DFT results

According to PBE, GeCSi6 [Pm] has an average distance from Ge to its 4 nearest neighbors of 2.314 Å and an average distance from C to its 4 nearest neighbors of 2.053 Å.
At the LDA level, HfGeSi4N8 [Pm, monoclinic] shows an average distance from Ge to its 4 nearest neighbors of 1.832 Å and an average distance from Hf to its 4 nearest neighbors of 1.970 Å.
At the PBE level, GeSiN2O [Cm, monoclinic] shows an average distance from Ge to its 4 nearest neighbors of 1.827 Å.
At the PBE level, SnGe2O6 [C2] shows an average distance from Ge to its 4 nearest neighbors of 1.771 Å.
According to PBE, Hf2SiGeO8 [P-4m2, tetragonal] (remark: doubtful) has an average distance from Ge to its 4 nearest neighbors of 1.747 Å.
At the PBEsol level, In4SnGeSi2O14 [Cm] shows an average distance from Ge to its 4 nearest neighbors of 1.774 Å and an average distance from Sn to its 4 nearest neighbors of 1.952 Å.
At the PBEsol level, Si6Sn5Ge [Cm] shows an average distance from Ge to its 4 nearest neighbors of 2.545 Å and an average distance from Sn to its 4 nearest neighbors of 2.635 Å.
At the PBE level, ordered Si0.5Ge0.5 [Iba2, orthorhombic] shows an average distance from Ge to its 4 nearest neighbors of 2.464 Å.